Simulation summary

Crystal	Symmetry	System	observed	Theory	Result
TaW2TiSi4	#25	-	-	SevenNet-l3i5 (machine-learned potential)	lowest zone-center optical phonon frequency (negative if imaginary) 66.34 cm-1
3R-tungsten disulfide	#160	pressure: 0.5 GPa	-	GFN1-xTB (tight binding)	lowest zone-center optical phonon frequency (negative if imaginary) 311.0 cm-1
Pb2YPS6	#225	-	-	GGA-PBEsol	lowest zone-center optical phonon frequency (negative if imaginary) -174.6 cm-1
ordered AlP0.5Sb0.5	#160	under biaxial strain of +1.6% in the (0001) plane, other dimensions fixed	-	GGA-PBE	lowest zone-center optical phonon frequency (negative if imaginary) 79.60 cm-1
NiCo4Lu	#187	-	-	MACE-MPA-0 (machine-learned potential)	lowest zone-center optical phonon frequency (negative if imaginary) 73.16 cm-1
MoSiC2	#156	-	-	r²SCAN	lowest zone-center optical phonon frequency (negative if imaginary) 166.1 cm-1
rocksalt silver chloride	-	sheared by +1.5% between the [001] and [110] axes	unstrained AgCl (Fm-3m): electronic permittivity = 4 (table mostly at 300 K); unstrained AgCl (face centered cubic, Fm-3m): refractive index = 1.98 (at 10000 nm)	GGA-PBEsol	lowest zone-center optical phonon frequency (negative if imaginary) 114.8 cm-1; ε_∞ (isotropic average) 5.471; long-wavelength index of refraction (isotropic average) 2.339
indium nitride (InN)	-	pressure: 1.5 GPa	-	GGA-PBEsol	lowest zone-center optical phonon frequency (negative if imaginary) 83.00 cm-1
YGaO3	R-3c	-	-	MACE-MPA-0 (machine-learned potential)	lowest zone-center optical phonon frequency (negative if imaginary) -106.1 cm-1
TiHfPb2O6	#160	-	-	MACE-MPA-0 (machine-learned potential)	lowest zone-center optical phonon frequency (negative if imaginary) -30.69 cm-1
Cs2SnI6	Fm-3m	-	-	PBE+D3(BJ)	lowest zone-center optical phonon frequency (negative if imaginary) 11.66 cm-1
Al4PAs2Sb	Pm	-1.5% biaxial strain in the (010) plane	-	GFN1-xTB (tight binding)	lowest zone-center optical phonon frequency (negative if imaginary) -35.09 cm-1
LaScAl2O6	I-42m	-	-	SevenNet-l3i5 (machine-learned potential)	lowest zone-center optical phonon frequency (negative if imaginary) -196.2 cm-1
2H-silicon carbide	-	+2.4% (10-10) biaxial strain	-	GGA-PBEsol	lowest zone-center optical phonon frequency (negative if imaginary) 252.2 cm-1
Sn3AgAu2	#164	-	-	MACE-MPA-0 (machine-learned potential)	lowest zone-center optical phonon frequency (negative if imaginary) 23.33 cm-1
NiCo2Pt	#123	-	-	EAM (force field)	lowest zone-center optical phonon frequency (negative if imaginary) 150.5 cm-1